DFT results

Calculations on Ba$_{8}$PdAu$_{2}$N in Cmmm, orthorhombic with DFT-r2SCAN yield a Ba 5d partial density of states at the Fermi level per eV per Ba atom of 0.72, a Pd 4d partial density of states at the Fermi level per eV per Pd atom of 0.059, an Au 5d partial density of states at the Fermi level per eV per Au atom of 0.022 and a N 2p partial density of states at the Fermi level per eV per N atom of 0.20.

With DFT-r2SCAN, we obtain for MgTiNiZn in F$\bar{4}$3m, cubic a Ti 3d partial density of states at the Fermi level per eV per Ti atom of 1.36, a Ni 3d partial density of states at the Fermi level per eV per Ni atom of 0.46 and a Zn 3d partial density of states at the Fermi level per eV per Zn atom of 0.020.

With DFT-r2SCAN, we obtain for Y$_{4}$Ni$_{3}$Ge$_{8}$ in Pmm2, orthorhombic an Y 4d partial density of states at the Fermi level per eV per Y atom of 0.46, a Ni 3d partial density of states at the Fermi level per eV per Ni atom of 0.44, a Ge 4s partial density of states at the Fermi level per eV per Ge atom of 0.039 and a Ge 4p partial density of states at the Fermi level per eV per Ge atom of 0.22.

Calculations on SmCo9Si4 in I4/mcm with DFT-r2SCAN yield a Sm 5d partial density of states at the Fermi level per eV per Sm atom of 0.37, a Co 3d partial density of states at the Fermi level per eV per Co atom of 0.35 and a Si 3p partial density of states at the Fermi level per eV per Si atom of 0.21.